Simulation summary

When Ni<sub>6</sub>BSi<sub>2</sub> [P-62m] (-1.6% uniaxial strain along [0001]) is calculated with DFT-PBEsol, the N(E) within ~0.2 eV of E<sub>F</sub> is 0.441 states/eV per atom, the total energy per atom referenced to zero strain is 0.764 meV atom⁻¹ and the uniaxial stress (+ tensile, − compressive) is -1.511 GPa.

We ran DFT-PBEsol on Pt<sub>2</sub>VPdGe<sub>2</sub>Si<sub>2</sub> [Pm] and found that its N(E) within ~0.2 eV of E<sub>F</sub> is 0.562 states/eV per atom, its spin polarisation of the electronic states near the Fermi level is -4.48 % and its largest single-site spin moment (m<sub>max</sub>) is 0.787 Bohr magnetons.